Simulation summary

Calculations on Ba2TiMnSe6 (P-3m1, #164) with HSE06 yield a calculated E_gap of 0.0 eV. With PBEsol, we obtain for Ba2Ga3Si (P-6m2, #187) a calculated E_gap of 0.0 eV.